DFT results

## ScTaAl4 (F-43m)
PET-MAD-S 1.6 (machine-learned potential) results
formation energy from the elements: -0.39 eV atom⁻¹